DFT results

an Rh adatom on suspended graphene with a double vacancy in which 4 of the edge carbons are substituted by O was studied in rev-vdW-DF2 on r²SCAN+rVV10 geometries (remark: the same calculation in r2SCAN+rVV10 missed its lab check), where its binding energy (at its deepest site, against the free atom, positive if bound) equals 2.30 eV, its energy relative to the free atom (at the transition state for passing through) equals -0.73 eV, its energy relative to an adatom on the pristine sheet (at its deepest site) equals -0.53 eV and its energy relative to an adatom on the pristine sheet (at the transition state for passing through) equals 1.04 eV.